Computed values

| crystal | case | theory | remark | result |
|---|---|---|---|---|
| adsorbate-free β-Ga<sub>2</sub>O<sub>3</sub>(010) | surface Ga atom (bonded to 6 O; 1.5 Å below the surface's top heavy atom; one of 4 alike) | r²SCAN on r²SCAN+rVV10 geometries | the surface is metastable, as it has a lower form | Bader charge of Ga (ground state) 1.97 e; Bader charge of Ga (with the core hole, counting its charge) 2.36 e |
| amorphous TiO2 with 4.1 OH per nm², carrying the product of O-H* + Ru(tmm)(CO)3 → O-Ru(CO)3(tmm·H)* | reaction Ru(CO)3(tmm·H)* + H2 → RuH(CO)3(tmm·H)* + H* (with that H on an atom that held the fragment, and then RuC7H8O3 leaves to the gas), 1.46 nm² cell | optB88-vdW//r²SCAN+rVV10 | not checked against measurements; one patch of a glass that a learned potential made | reaction energy (from the separated reactants to the adsorbed products) -0.27 eV; reaction energy (from the separated reactants to the separated products) 0.77 eV; desorption energy of the gaseous product 1.04 eV |
| amorphous In-Ga-Zn oxide (In:Ga:Zn = 3:2:1) | O atom (bonded to 3 In and 1 Ga; 2.78 Å from the defect) at an O vacancy holding one H (charge -1; as H on metal; the missing O was bonded to 3 In and 1 Ga; nearest metals Ga at 1.6 Å, In at 1.7 Å, In at 2.3 Å, In at 2.5 Å and Ga at 3.7 Å) | r2SCAN | not checked against measurements; a learned potential made the glass; it may ionize in a larger cell; metals trap two of the electrons, and in HSE06 such forms are almost never as stable as charge +1; without the cell's charged background, about 0.2 eV higher per unit of positive charge; with the core hole its sign may differ | initial-state O 1s binding-energy shift (relative to its element's mean in the defect-free film) -0.46 eV; initial-state O 1s binding-energy shift (relative to the same atom without the defect) -0.22 eV |
| AlN | As substituting for N, charge +3, spin 1/2, about C1 symmetry, nucleus: Al with 4 N at 1.86 to 1.91 Å, 4.96 Å from the atom with the most spin | HSE06 | the isotropic part lacks core polarization | isotropic ²⁷Al hyperfine coupling a 8.27 MHz; axial ²⁷Al hyperfine coupling b (A∥ = a + 2b) 2.01 MHz |
| a free-standing (112) film of 8 cation layers cut from tetragonal (P42/nmc) ZrO2 | indexed on a 3.6 × 3.6 × 5.2 Å cell, with 4 H2O taken up on each face per 37 Å² cell | PBEsol on r²SCAN+rVV10 geometries | not checked against measurements; it may have no barrier to the lower form; sensitive to the arrangement of H; only metastable | magnitude of the difference between its faces' vacuum levels 0.01 eV |
| a-In-Ga-O (cation ratio In:Ga = 3:1) | O atom (bonded to 4 In; 3.60 Å from the defect) at an O vacancy (charge +2; the missing O was bonded to 3 In; nearest metals In at 2.3 Å, In at 2.5 Å, In at 2.6 Å, In at 2.6 Å and Ga at 3.5 Å) | HSE06 on r²SCAN geometries | such values missed their lab check; a learned potential made the glass; the sign means little, as η is near 1 | quadrupole coupling C_Q of ¹⁷O -3.32 MHz |
| periodic (111) heterostructure of alternating B1-phase SrO and BaO layers | 2 + 1 cation planes per period, cell relaxed to zero stress, P-3m1 | r²SCAN+rVV10 | not checked against measurements | mean bond length of Sr 2.596 Å; shortest bond of Sr 2.595 Å; effective coordination number of Sr 6; largest displacement of Sr from its ideal site 0.07 Å; mean bond length of Ba 2.714 Å; shortest bond of Ba 2.714 Å |
| gas-phase reaction [GaH2(NEt2)]2 → 2 GaH2(NEt2) | - | ωB97M(2)//PBE0-D3(BJ) | not checked against measurements | dissociation enthalpy at 298 K 197.6 kJ/mol |
| gas-phase reaction Ta(NtBu)(OtBu)3 → Ta(NtBu)(OH)(OtBu)2 + Me2C=CH2 | - | r²SCAN-D4//PBE0-D3(BJ) | not checked against measurements | activation enthalpy at 298 K (one step) 213.3 kJ/mol |
| monoclinic (P21/c) ZrO2 with Si on 6.25% of the cation sites and Ti on 6.25% of the cation sites | stress-free, one quasi-random Zr28Si2Ti2O64 cell | LDA | the monoclinic phase is strongly distorted | mean static permittivity (at fixed strain) 20.3; lowest principal static permittivity (at fixed strain) 17.3; middle principal static permittivity (at fixed strain) 20.8; highest principal static permittivity (at fixed strain) 22.9 |
| Sr–Tc pair (neutral atoms, isolated) | lowest state found, E(AB) − E(A) − E(B) | scalar-relativistic CCSD(T) | not checked against measurements | interaction energy (0.45 Å apart) 3386.4 eV; interaction energy (0.5 Å apart) 2418.5 eV; interaction energy (0.6 Å apart) 1338.8 eV; interaction energy (0.7 Å apart) 804.6 eV; interaction energy (0.8 Å apart) 500.3 eV; interaction energy (0.9 Å apart) 311.6 eV |
| polar orthorhombic (Pca21) HfO2 with Y on 12.5% of the cation sites, Ti on 6.25% of the cation sites and compensating vacancies on 3.12% of the O sites | stress-free, one quasi-random Hf26Y4Ti2O62 cell | PBEsol | not checked against measurements; the polar phase is strongly distorted | Hill bulk modulus 209 GPa; Hill shear modulus 91 GPa |